First-principles data

Formula	Space group	System	Theory	Remark	Result
amorphous In-Zn mixed oxide with a molar In-to-Zn ratio of 1:2	-	Zn atom (neighbours O at 1.95, 1.96, 1.99 and 1.99 Å; nearest metal Zn at 2.91 Å), quenched, defect-free, sample ID 7	r²SCAN ΔSCF	not checked against measurements; a learned potential made the glass	Zn 2p chemical shift in binding energy, referenced to the average of all Zn sites in the defect-free film -0.16 eV
bare TiN(100)	-	reaction CCTBA → CO* + C11H10Co2O5* (dissociative adsorption), 1.16 nm² cell	rev-vdW-DF2//r²SCAN+rVV10	not checked against measurements; a bond of the adsorbed molecule has already changed	precursor-state adsorption energy before reaction (negative = bound) -2.13 eV
a shorted capacitor of wurtzite Al0.86B0.14N (0001) between W(111) electrodes	-	8 cation planes thick, ordered alloy with zigzag chains of the rarer cation, bcc W strained to fit the film, abrupt single-domain model	RPBE on r²SCAN+rVV10 geometries	the same calculation in r2SCAN+rVV10 missed its lab check; includes any change in the interface's bonding	electron barrier change ΔΦn upon polarization switching (away from the electrode minus toward it) 0.63 eV
alpha-quartz silica	P3_221, no. 154	Mg_{Si}-Va_{O} pair, spin magnetic moments of 0 and 1 μB in charge states 0 and -1, respectively, metastable in charge state 0	r2SCAN meta-GGA	it has rearranged away from the named sites	mass-weighted lattice relaxation ΔQ between the 0 and -1 charge states 5.77 amu^½ Å; largest shift in atomic position between the relaxed 0 and -1 charge states 0.86 Å
tungsten disulfide (WS2)	-	lattice S atom given an initial recoil energy, 2H, bonded to 3 W, 150-atom periodic cell, 0 K, lattice optimised with r2SCAN+rVV10, four-index PKA direction [-0.18 -0.82 1 0.12], 50° from the closest bond, path 0.8 Å from the W atom lying 3.9 Å ahead, ER = 11.9 eV (single run)	r²SCAN molecular dynamics	-	PKA displacement at t = 3.98 fs 0.33 Å; PKA displacement at t = 5.36 fs 0.44 Å; PKA displacement at t = 8.24 fs 0.67 Å; PKA displacement at t = 13.16 fs 0.99 Å; PKA displacement at t = 19.18 fs 1.30 Å; PKA displacement at t = 26.4 fs 1.57 Å
β-Si3N4(0001) surface terminated with 6.0 NH2 and 6.0 NH per nm²	-	band of the Si-N stretch of NH2 bonded to Si (3 modes per cell) at the reacting site after the step N-H* + HfBr4 → N-HfBr3* + HBr, 1.5 nm² per periodic cell	rev-vdW-DF2	the product may have lower forms	average bond length for the stretching mode 1.739 Å
AlN (wurtzite), Be content 4.17% and Sn content 4.17% of cation sites	-	zero pressure, single Al44Be2Sn2N48 SQS realization, uniform (no nucleation or domain walls) switching through the layered hexagonal structure	r²SCAN+rVV10	not checked against measurements	switching barrier Eb 246.2 meV per formula unit; end-point energy difference of the switching path (final minus initial) at fixed dopant arrangement 1.5 meV per formula unit; half the switched polarization along c 134.8 μC/cm2
Si-Si bond oxidation of SiF3-Si(SiH3)(GeH3)2 (SiGe cluster model) by peracetic acid in aqueous solution	-	3 extra explicit H2O, [etchant] = 1 M, multistep oxidation pathway	PBE0-D3(BJ)/SMD//B3LYP-D4	this method missed its lab check	Gibbs free energy of the reactant complex relative to the separated reactants at 25 °C 29.8 kJ/mol; Gibbs free energy of the first transition state (Si-O bond formation and H transfer) relative to the separated reactants at 25 °C 39.4 kJ/mol; G(adduct intermediate) − G(separated reactants) at 25 °C 27.5 kJ/mol; Gibbs free energy change from the separate reactants to transition state 2 (Si–O bond formation, Si–Si and O–O bond rupture, H transfer) at 25 °C 33.8 kJ/mol; free energy of the product complex with respect to the isolated reactants at 25 °C -471.4 kJ/mol
MgAl2O4 spinel	Fd-3m	interstitial W	DD-RSH-CAM	a lower state may be missing; the guest may have taken a host atom's site; spin-orbit coupling matters here, and is left out; less sure for a partly filled d or f shell; an unsure finite-size correction; the host's gap may be too wide; this method missed its lab check	trap level Et − Ev (6+/5+) 2.07 eV; trap depth Ec − Et (6+/5+) 7.16 eV
decomposition of surface-bound SiCl4 to surface-bound SiCl3 and chlorine adatom on Rh(100)	-	-	rev-vdW-DF2	this method missed its lab check; the saddle is mainly another motion than the bond's breaking; further bonds break past the saddle	intrinsic activation energy of the surface step, from the adsorbed reactant 0.08 eV; energy of the activated complex relative to the reactant in the gas phase -0.54 eV
reaction Si3H8* → SiH3SiH2* + SiH3* on Ni-terminated δ-Ni2Si(100) (axes b < a < c) precovered with 5.7 Cl per nm²	-	slab cell with a surface area of 1.05 nm²	r²SCAN+rVV10//rev-vdW-DF2	the same calculation in rev-vdW-DF2 missed its lab check on clean surfaces' barriers; an adsorbed state may be short-lived; it may split as it lands; only an estimate, as no saddle converged	intrinsic activation energy of the surface step, from the adsorbed reactant 0.66 eV
orthorhombic molybdenum mononitride (MoN)	Pnma, no. 62	vacancy-mediated migration of Cr, substituting for Mo, with an Mo vacancy partner, cell setting b < c < a	r2SCAN meta-GGA	this method missed its lab check; the perfect host can distort, which makes this less sure	Ea for diffusion at constant cv 2.33 eV